IrRu3 (Cmmm) | GGA-PBEsol | λ<sub>e</sub>-ph 0.591 | electron MFP at room temperature 6.500 nm